First-principles data

formula  symmetry  theory  remark  result
dysprosium tantalate  P2/c, No. 13  r2SCAN meta-GGA  -  field gradient Vzz (Ta) -30.0 ×10²¹ V/m²; field gradient's asymmetry (Ta) 0.22; quadrupole coupling size (Ta) 2297 MHz; highest NQR line (Ta) 490 MHz
ordered Cs1.5Na0.5InBr3  C2/m, No. 12  r²SCAN+rVV10  -  quadrupole coupling size (In) 31.3 MHz; highest NQR line (In) 5.20 MHz
K2 Mg1 O6 Rh2  R-3, No. 148  r2SCAN meta-GGA  -  energy of formation -1.5 eV per atom
Ni2 Y3 Zn4  C2/m, No. 12  r2SCAN meta-GGA  -  shear modulus 23.4 GPa; Young's modulus 64.0 GPa; Poisson ratio 0.37; density 6.32 g/cm³; hydrostatic bulk modulus 74.6 GPa; universal anisotropy index 0.44
Ga6 Ir7 Y4  Im-3m, No. 229  r2SCAN meta-GGA  -  wavelength (dip in reflectance) 650 nm; reflectance (dip in reflectance) 43 %
Co2 Ir1 Zr3  Cmmm, No. 65  r2SCAN meta-GGA  -  absorption of a small sphere in water (400 to 700 nm) 12 μm²/μm³; absorption of a small sphere in water (700 to 1350 nm) 6.5 μm²/μm³
samarium tantalate  C2/c, No. 15  r2SCAN meta-GGA  -  distance to the next valence band 0.17 eV
Ga5 Ta6  P63/mmc, No. 194  r2SCAN meta-GGA  metallic, and in good metals electrons carry most of the heat  bulk over shear modulus 1.93; longitudinal sound speed 4.83 km/s; transverse sound speed 2.67 km/s; mean sound speed 2.98 km/s; Debye temperature 345 K; minimum lattice thermal conductivity 0.86 W/(m K)
Cl8 K1 Np2  P-1, No. 2  r²SCAN+rVV10  -  magnetisation 0.29 T; spin polarisation at Fermi level 100 %
Al2 Mg3 Pt1 Y3  P-62m, No. 189  r2SCAN meta-GGA  -  states at the Fermi level 0.62 per eV per atom
C12H10N2O7S2Zn2  P-1  r²SCAN+rVV10  -  electrons per atom (filled shells, N 2p) 3.6; band centre from the valence band top (filled shells, N 2p) -4.96 eV; electrons per atom (filled shells, H 1s) 0.6; band centre from the valence band top (filled shells, H 1s) -6.31 eV; electrons per atom (filled shells, Zn 3d) 9.9; band centre from the valence band top (filled shells, Zn 3d) -4.81 eV
gallium antimonate  P21/c, No. 14  r2SCAN meta-GGA  -  hole mass (at 8° from [10−1]) 1.3 m_e; hole mass (along b) 1.6 m_e; hole mass (at 8° from [101]) 2.1 m_e